{"compound": "low-density a-InGaZnO4 (5.24 g/cm³) with interstitial H", "system": "168-atom supercell, sample 1", "method": "HSE06 + transition-state theory with r2SCAN prefactors", "remark": "a learned potential made the glass; the activation energy is too high, to judge by measurements", "log10 of the diffusivity's Arrhenius prefactor in cm²/s (charge +1, 100 to 400 °C)": -1.6}
{"compound": "monoclinic ZrO2(010) between TiN(001) electrodes with 5.5 more O per nm²", "system": "O atom (bonded to 1 Mg at 1.99 Å and 2 Zr at 2.00 to 2.05 Å; bonded to the added Mg; 4.2 Å into the monoclinic ZrO2(010) from the electrode's outer plane) at Mg on Zr's site (3.2 Å into the monoclinic ZrO2(010) from the electrode's outer plane) in a stack", "method": "r2SCAN ΔSCF", "remark": "atoms' shifts narrowly missed their lab check; one small model of the interface; includes a wider rearrangement of the stack; the shift's zero is unsure by a few tenths of an eV", "core-level O 1s binding-energy shift (relative to the mean line 3 to 5.5 Å from the metal in the monoclinic ZrO2(010) without the defect) [eV]": -0.67}
{"compound": "interfacial Cr in the Cu(111)/N-TaN(0001) coincidence interface (N-terminated TaN, WC structure type)", "system": "most compressed Cu site, solute density 1/0.66 nm⁻², coincidence cell 4:3, twist 30°, ε(TaN) = -0.6%, -0.6%", "method": "r²SCAN", "remark": "not checked against measurements; an idealized interface, with no sites tried inside the TaN; the two sides sheared, so it depends on the coverage", "segregation energy from a substitutional site in bulk Cu (negative if bound) [eV]": -0.28}
{"compound": "planar-constrained hexagonal h-AlN with 8.33% of the cations replaced by Mg and 4.17% by V", "system": "zero pressure, one Al42Mg4V2N48 SQS", "method": "r2SCAN+rVV10", "volume per cation site [Å³]": 19.73, "c/a ratio": 1.255}
{"compound": "decomposition of adsorbed Hf(NH)F4 to adsorbed HfF4 and adsorbed NH on Hf/N-terminated HfN(100)", "method": "RPBE//rev-vdW-DF2", "remark": "this method puts whole depositions too far uphill", "reaction energy (each species adsorbed separately) [eV]": 1.78}
{"compound": "Ag diffusion along the Σ5 (210)[001] symmetric tilt grain boundary in fcc Ir", "method": "r²SCAN", "remark": "this method missed its lab check", "energy of the substitutional Ag above the most stable state of Ag there [eV]": 0.00, "energy of the pair of substitutional Ag and a vacancy on Ir sites above the most stable state of Ag there [eV]": 1.12, "energy of the Ag interstitial or interstitialcy above the most stable state of Ag there [eV]": 1.84}
{"compound": "pristine Cu2O (111) facet", "system": "C atom (bonded to 2 H, O and C) of intact adsorbed EtOH, coverage 0.81 × 10¹⁴ cm⁻²", "method": "HSE06 ΔSCF on r2SCAN+rVV10 geometries", "remark": "its lab check passed, but had no case like this; another termination may be more stable; the surface is metastable, as it has a lower form; includes a rearrangement of the slab; less sure, as electrons probably drifted into a level that the hole pulls down", "core-level C 1s binding energy (from the vacuum level of the adsorbate-free surface, calibrated to one measured line) [eV]": 292.25}
{"compound": "amorphous ternary oxide containing indium and zinc in a mole ratio of 5 to 1", "system": "Zn atom (bonded to 4 O; 3.85 Å from the defect) at interstitial H (charge -1; as a hydroxyl; nearest metals Zn at 2.5 Å, In at 2.6 Å, In at 2.9 Å, In at 2.9 Å and In at 3.0 Å)", "method": "r²SCAN", "remark": "such values missed their lab check; a learned potential made the glass; it may ionize in a larger cell; metals trap two of the electrons, and in HSE06 such forms are almost never as stable as charge +1; the sign means little, as η is near 1", "quadrupole coupling C_Q of ⁶⁷Zn [MHz]": -26.4, "field-gradient asymmetry η": 0.90}
{"compound": "Pca2₁ Hf0.25Zr0.75O2 with 6.25% Si on the cation sites", "system": "zero pressure, one Zr23Hf7Si2O64 SQS", "method": "r2SCAN+rVV10", "remark": "a more distorted form of the stress-free polar phase is lower", "mean Born effective charge of Si [e]": 4.41, "mean Born effective charge of Zr [e]": 5.33, "mean Born effective charge of Hf [e]": 5.25, "mean Born effective charge of O [e]": -2.63}
{"compound": "hydroxylated monoclinic HfO2(-111) with 2.3 terminal and 2.3 bridging OH/nm²", "system": "reaction O-Ta(NMe2)4* + H2O → O-Ta(NMe2)3(OH)* + HNMe2 (co-reactant's ligand exchange; following O-H* + Ta(NMe2)5 → O-Ta(NMe2)4* + HNMe2; the grafted Ta is bonded to one O and one OH of the surface), 1.31 nm² supercell", "method": "HSE06-D3(BJ)//r2SCAN+rVV10", "remark": "not checked against measurements", "adsorption energy before reaction (negative if bound) [eV]": -0.97, "reaction energy (from the separated reactants to the separated products) [eV]": -1.20, "reaction energy (from the separated reactants to the separated products, at the best site found) [eV]": -1.53, "reaction energy (from the separated reactants to the adsorbed products, before desorption) [eV]": -0.30}
{"compound": "nickel monoaluminide", "space_group": "#221", "system": "vacancy-mediated chromium diffusion, replacing nickel, with a nickel-site vacancy as its partner", "method": "RPBE on r2SCAN geometries", "remark": "not checked against measurements", "solute-vacancy binding energy (positive if they attract) [eV]": 0.09}
{"compound": "zincite (zinc(II) oxide)", "system": "substitutional strontium on the zinc site, defect charge q = 0, n_def = 1 × 10^20 cm^-3, orientation-averaged", "method": "HSE06 (partly with r2SCAN force constants) + T-matrix and Boltzmann transport", "remark": "the same calculation in r2SCAN missed its lab check", "reduction of the lattice thermal conductivity at 300 K [%]": 38, "added thermal resistivity at 300 K [m K/kW]": 11}